1. Sr2ZnGeN (P21/m): DFT-PBEsol (remark: without LO-TO splitting) highest optical phonon frequency at Γ 567 cm⁻¹
2. Pd2Sn3 (P63/mmc): DFT-PBEsol (remark: without LO-TO splitting) highest optical phonon frequency at Γ 188 cm⁻¹
3. ScPd4As2 (P42/mnm): DFT-PBEsol (remark: without LO-TO splitting) highest optical phonon frequency at Γ 250 cm⁻¹
4. CaCdI4 (C2/m): PET-OMAD-S+D3(BJ) (machine-learned potential) (remark: without LO-TO splitting) highest optical phonon frequency at Γ 214 cm⁻¹
5. TiNbWAl (F-43m): DFT-PBEsol (remark: without LO-TO splitting) highest optical phonon frequency at Γ 328 cm⁻¹
6. Pu2Pt (Pnma): MACE-MPA-0 (machine-learned potential) (remark: without LO-TO splitting) highest optical phonon frequency at Γ 103 cm⁻¹
7. In5PAsSb3 (Imm2): DFT-PBEsol (remark: without LO-TO splitting) highest optical phonon frequency at Γ 276 cm⁻¹
8. Sc2S2Se (Immm): MACE-MPA-0 (machine-learned potential) (remark: without LO-TO splitting) highest optical phonon frequency at Γ 274 cm⁻¹
9. Rb2Cd2SSe2 (C2/m): DFT-PBEsol (remark: without LO-TO splitting) highest optical phonon frequency at Γ 336 cm⁻¹
10. Rb2NaIrCl6 (P-3m1): DFT-PBEsol (remark: without LO-TO splitting) highest optical phonon frequency at Γ 320 cm⁻¹
11. TiWP2 (P-3m1): DFT-PBEsol (remark: without LO-TO splitting) highest optical phonon frequency at Γ 428 cm⁻¹
12. MnFe7 (I4/mmm): DFT-r2SCAN (remark: doubtful; without LO-TO splitting) highest optical phonon frequency at Γ 293 cm⁻¹
13. Ti4Ru5Sn (P4/mmm): PET-OMat-S (machine-learned potential) (remark: without LO-TO splitting) highest optical phonon frequency at Γ 363 cm⁻¹
14. AuAgIn (P4/nmm): MACE-MPA-0 (machine-learned potential) (remark: without LO-TO splitting) highest optical phonon frequency at Γ 129 cm⁻¹
15. Ti6In2O (Fm-3m): DFT-PBEsol (remark: without LO-TO splitting) highest optical phonon frequency at Γ 434 cm⁻¹
16. Fe5Ni (C2/m): DFT-PBEsol (remark: not the ground state; without LO-TO splitting) highest optical phonon frequency at Γ 307 cm⁻¹